Computed values

Q: What does r2SCAN+rVV10 give for the (01-12) surface of Ni3S8 (space group R-3)?
A: The E_vac − EF is 5.65 eV.

Q: What does r2SCAN give for the (010) surface of SrCaMgWO6 (space group Pc)?
A: The valence band maximum below the vacuum level is 6.47 eV.

Task: estimate the r2SCAN result for Li2ZnGeO4 (space group Pc, monoclinic).
Answer: crystallographic density Dx 4.16 g/cc, E_hull (compound itself excluded from the hull) -35 meV per atom and cohesion energy 4.53 eV atom⁻¹

Q: What does r2SCAN give for Na2ZnSiO4 (space group Pc, monoclinic)?
A: The ε_STH − ε_VBM is 1.60 eV and the self-trapping energy EST of a hole is 0.56 eV.

Task: estimate the r2SCAN result for CuNbS2 (copper niobium sulfide) (space group P6_3mc, hexagonal).
Answer: crystallographic density Dx 5.60 g/cc, E_hull (compound itself excluded from the hull) 29 meV per atom and cohesion energy 5.03 eV atom⁻¹

Task: estimate the r2SCAN result for the (201) surface of Fe7Ni5 (space group Cmmm).
Answer: E_vac − EF 4.92 eV

Task: estimate the r2SCAN+rVV10 result for MgBe2N2 (magnesium beryllium nitride) (space group P-3m1, trigonal).
Answer: calculated energy gap 4.76 eV

Task: estimate the HSE06 result for ordered Sc0.25Al0.75N (space group Cm, monoclinic).
Answer: magnetic moment 0.00 μB per atom

Task: estimate the r2SCAN result for CrP4 (chromium phosphide) (space group C2/c, monoclinic) (remark: the magnetic order is undecided).
Answer: magnetic moment 0.00 μB per atom

Q: What does r2SCAN give for tetragonal NaTaO3 (space group P4/mbm, tetragonal)?
A: The shear modulus is 121 GPa and the elastic modulus (E) is 288 GPa.

Q: What does the study of adsorption in HSE06 (starting from r2SCAN's structures) give for the (111) surface of TaWB (space group Cmcm)?
A: The ΔE_O* (HSE06) is -1.913 eV.

Task: estimate the r2SCAN+rVV10 result for ZnAlSbTe (space group R3m, rhombohedral).
Answer: crystallographic density Dx 4.95 g/cc, E_hull (compound itself excluded from the hull) 9 meV per atom and cohesion energy 3.06 eV atom⁻¹

Q: What does r2SCAN give for the C self-interstitial in Nb2V2C3 (niobium vanadium carbide) (space group C2/m, monoclinic)?
A: The binding energy of a single interstitial C atom is -0.64 eV, the ΔV_rel(C_i) is 3.3 Å^3 and the change in total magnetization of the cell upon insertion of one C atom is 0.00 μB.

Q: What does r2SCAN give for Th6Mn23-type Zr6Fe23(110) (space group Fm-3m, cubic)?
A: The surface energy is 2.39 J m⁻².

Q: What does HSE06+D3 give for LiCuGa2S4 (lithium copper gallium sulfide) (space group I-4, tetragonal)?
A: The calculated Eg^dir is 3.18 eV, the calculated band-gap energy (incl. SOC) is 3.18 eV, the crystallographic density Dx is 3.79 g/cc and the E_hull (compound itself excluded from the hull) is 2 meV per atom.

Task: estimate the r2SCAN result for A15 Mo3Ga(100) (space group Pm-3n, cubic).
Answer: E_vac − EF 4.33 eV

Q: What does HSEsol give for Hg16ZnBe15Te32 (space group I-4)?
A: The calculated energy gap is 1.87 eV.

Q: What does r2SCAN give for Chevrel-phase PbMo6S8(01-12)?
A: The E_vac − EF is 5.29 eV.

Task: estimate the r2SCAN+U result for CrHf2O6 (chromium hafnium oxide) (space group P-1, triclinic).
Answer: magnetic moment 0.22 μB per atom

Task: estimate the HSEsol result for Cs8Sm7ScGe8Se32 (space group P1).
Answer: formation energy from the elements -1.32 eV atom⁻¹

Task: estimate the evGW0 result for MgGeP2 (space group I-42d).
Answer: calculated energy gap 2.40 eV
Measurements on MgGeP2 (sphalerite, F-43m) find a band gap of 2.0 eV.

Task: estimate the r2SCAN result for the (211) surface plane of SrPdSi (strontium palladium silicide) (space group P2_13, cubic).
Answer: surface energy 1.13 J m⁻²

Task: estimate the r2SCAN result for the (001) surface plane of Mn7ZnN2 (manganese zinc nitride) (space group P4/mmm, tetragonal).
Answer: surface energy 1.34 J m⁻²

Task: estimate the r2SCAN+D4 result for Au3Bi5Sb (space group P31m).
Answer: crystallographic density Dx 11.77 g/cc, E_hull (compound itself excluded from the hull) 21 meV per atom and Fermi-level density of states 0.47 per eV per atom